formula	space group	method	shear modulus [GPa]	Young's modulus [GPa]
ScTa3C4	Pm-3m	r2SCAN meta-GGA	226	542
Cs$_2$RbCuSiTe$_4$	Cm	r2SCAN meta-GGA	6	16
TaCo$_4$Ga$_3$	R-3m	r2SCAN meta-GGA	85	221
LiAgB$_2$S$_4$	I-4	r2SCAN meta-GGA	38	100
B$_3$ON$_2$F	P2$_1$	r2SCAN+rVV10	27	69
MnCrVO$_6$	P-42$_1$m	r2SCAN+U	113	293
ZrTiS3	R-3	DFT-LDA	53	133
Rb$_2$KBi$_2$ScS$_6$	P-3m1	r2SCAN+rVV10	28	70
Mg$_5$OS$_4$	P3m1	r2SCAN+rVV10	42	108
Mo2IrB3	Cmcm	r2SCAN+rVV10	154	399
LiGaGe$_2$Si$_5$As$_2$	P3m1	r2SCAN+rVV10	32	81
Pd$_3$SnO$_8$	Pmn2$_1$	r2SCAN meta-GGA	94	244
CaIr$_4$Sn$_2$Sb$_{10}$	P1	r2SCAN meta-GGA	60	152
AgCuSnTe3	P21/m	r2SCAN+rVV10	12	33
Ti3Bi	R-3c	DFT (PBEsol)	33	90
Ca3Ga4C6	P6/mmm	r2SCAN meta-GGA	69	166